Computed values

compound	space group	system	functional	mass-weighted displacement ΔQ between the charge states (-1/-2) [amu^½ Å]	largest displacement of an atom between the charge states (-1/-2) [Å]
β-trisilicon tetranitride	P6_3/m, hexagonal	Hg-for-Si substitution (HgSi), net spin 1 μB at charge -1 and 0 μB at charge -2	hybrid DFT (HSE06)	0.94	0.08